Calculated properties

| Compound | Space group | Method | Heat of formation [eV atom⁻¹] |
|---|---|---|---|
| Rh2Nb | Cmmm | optB88-vdW | -0.51 |